Calculated properties

- TaZr<sub>2</sub>HfSe<sub>8</sub> (P2/m, No. 10), Sb-for-Se substitution (Sb<sub>Se</sub>) (site 3 of 4), 1 of 16 replaced: r²SCAN+rVV10 (remark: doubtful) substitution energy 1.80 eV
- Zr<sub>5</sub>S<sub>8</sub> (R-3m, No. 166), Cl-for-S substitution (Cl<sub>S</sub>) (4-fold site), 1 of 32 replaced: r²SCAN+SOC (remark: doubtful: it includes the strain energy of another functional's geometry) substitution energy 0.12 eV
- La<sub>8</sub>Ge<sub>3</sub>Se<sub>5</sub> (R-3m, No. 166), S-for-Se substitution (S<sub>Se</sub>) (site 1 of 3), 1 of 10 replaced: SevenNet-l3i5 (machine-learned potential) substitution energy -0.25 eV
- GaInSeTe, Pb-for-In substitution (Pb<sub>In</sub>) in a sheet, 1 of 9 replaced: r²SCAN+rVV10 substitution energy 1.23 eV
- Cu<sub>2</sub>AgI<sub>4</sub> (I-4, No. 82), Br-for-I substitution (Br<sub>I</sub>), 1 of 20 replaced: PET-OMat-S (machine-learned potential) substitution energy -0.24 eV
- fluorite-type Sn<sub>2</sub>Pt, Lu-for-Pt substitution (Lu<sub>Pt</sub>), 1 of 8 replaced: MACE-MPA-0 (machine-learned potential) substitution energy 1.60 eV
- BeH<sub>2</sub>O<sub>2</sub> (P2<sub>1</sub>2<sub>1</sub>2<sub>1</sub>, No. 19), Au-for-Be substitution (Au<sub>Be</sub>), 1 of 8 replaced: HSE06 (remark: doubtful: it includes the strain energy of another functional's geometry) substitution energy 8.46 eV
- Al<sub>3</sub>Ni<sub>5</sub> (Cmmm, No. 65), Pt-for-Ni substitution (Pt<sub>Ni</sub>) (next to 6 Al and 7 Ni), 1 of 20 replaced: OFR2 (remark: doubtful: it includes the strain energy of another functional's geometry) substitution energy -0.56 eV
- SnInY<sub>4</sub>C<sub>2</sub> (P-6m2, No. 187), Pb-for-In substitution (Pb<sub>In</sub>), 1 of 4 replaced: vdW-DF2 (remark: doubtful: it includes the strain energy of another functional's geometry) substitution energy -0.45 eV
- Zn<sub>2</sub>Ag<sub>2</sub>Ba (I4/mmm, No. 139), Ga-for-Zn substitution (Ga<sub>Zn</sub>), 1 of 10 replaced: HSE06 substitution energy -0.24 eV
- NbSe<sub>2</sub> (P6<sub>3</sub>/mmc, No. 194), Sb-for-Se substitution (Sb<sub>Se</sub>) (site 2 of 2), 1 of 32 replaced: BEEF-vdW (remark: doubtful: it includes the strain energy of another functional's geometry) substitution energy 1.85 eV
- Al<sub>2</sub>NiO<sub>4</sub> (I4<sub>1</sub>/amd, No. 141), Mn-for-Ni substitution (Mn<sub>Ni</sub>), 1 of 4 replaced: r²SCAN (remark: doubtful: it includes the strain energy of another functional's geometry) substitution energy -1.36 eV
- Fe<sub>2</sub>RuBa<sub>3</sub>O<sub>9</sub> (P-3m1, No. 164), Os-for-Fe substitution (Os<sub>Fe</sub>), 1 of 4 replaced: r²SCAN (remark: doubtful) substitution energy 0.52 eV
- In2PSb (Pm), Pb substituting for In (site 4 of 6), 1 in 12: r²SCAN substitution energy 1.23 eV
- Bi2Te3-type In2Te3 (R-3m), Nb substituting for In, 1 in 14: optB88-vdW (remark: doubtful: it includes the strain energy of another functional's geometry) substitution energy -0.04 eV
- BaScAu (P4/nmm), Zr substituting for Sc, 1 in 8: r²SCAN+SOC substitution energy 0.51 eV
- Fe2Pt9Au (P4/mmm), Ni substituting for Pt (site 3 of 4), 1 in 36: r²SCAN substitution energy -0.07 eV
- CaCu2O3 (Pmmn), Mg substituting for Cu, 1 in 16: r²SCAN+SOC (remark: doubtful: it includes the strain energy of another functional's geometry) substitution energy -3.64 eV
- Ga2Al2As3Sb (Cmm2), Ge substituting for As (site 1 of 2), 1 in 12: PET-OMAD-S (machine-learned potential) substitution energy 1.11 eV
- CuAl2-type NiTa<sub>2</sub>, Ti-for-Ni substitution (Ti<sub>Ni</sub>), 1 of 8 replaced: PET-OMat-S (machine-learned potential) substitution energy 1.85 eV
- B3Si (C2/m, #12), Zn substituting for B (site 4 of 4), 1 in 48: r²SCAN substitution energy 3.63 eV
- W<sub>5</sub>Ta<sub>3</sub> (Im-3m, No. 229), vanadium-for-Ta substitution, 1 of 12 replaced: HSE06 substitution energy 0.23 eV
- SnNbS<sub>2</sub>Se<sub>2</sub> (P-3m1, No. 164), Bi-for-Sn substitution (Bi<sub>Sn</sub>), 1 of 4 replaced: LDA (remark: doubtful: it includes the strain energy of another functional's geometry) substitution energy 1.41 eV
- A15 IrV<sub>3</sub>, Mg-for-vanadium substitution (Mg<sub>V</sub>), 1 of 24 replaced: r²SCAN substitution energy 1.55 eV